MS2 predicts that Ge₄SOSeTe (space group Pm) has an electron effective mass of 0.39 m_e.

r²SCAN+D4 predicts that Cs6TeSF2 (space group Fm-3m) has an electron effective mass of 0.29 m_e.

DFT-LDA predicts that ordered Ga₀.₈Al₀.₂As (space group Cm) has an electron effective mass of 0.04 m_e.

revPBE gives Pb₂LaPO₆ (space group Fm3̄m) an electron effective mass of 0.33 m_e.

DFT (PBEsol) gives LaYTa₂O₈ (space group P2) an electron effective mass of 1.71 m_e.

DFT (PBEsol) gives Zn5SeTe4 (space group I-4) an electron effective mass of 0.08 m_e.

DFT (PBEsol) gives Y₂Sc₂InN₅ (space group I4mm) (remark: doubtful: the gap is so narrow that the bands may be inverted) an electron effective mass of 0.20 m_e.

GLLB-SC gives Bi₃SbSe₂Te₄ (space group Pm) an electron effective mass of 0.11 m_e.

DFT (PBEsol) gives ordered GeS₀.₅Se₀.₅ (space group P2₁/m) (remark: doubtful) an electron effective mass of 0.26 m_e.

PBE+D3(BJ) gives Sn₂ZnO₃ (space group P2₁/m) an electron effective mass of 0.34 m_e.

DFT (PBEsol) predicts that LiZnPTe4 (space group I-4) has an electron effective mass of 0.67 m_e.

r²SCAN+D4 gives In₄TeSe₂S (space group Pm) an electron effective mass of 0.14 m_e.